First-principles data

compound; symmetry; system; functional; remark; direct multiphonon capture cross-section at 300 K (electron capture at charge 0) [cm²]
monoclinic hafnium oxide; P21/c; Zr_Hf–V_O center, on the O site with 4 Hf neighbours at a mean 2.20 Å, net spin 0 μB at charge 0 and 1 μB at charge -1; r²SCAN + one-dimensional multiphonon theory with HSE06 coupling; such values missed their lab check badly, and real capture can be far faster; 2.1e-15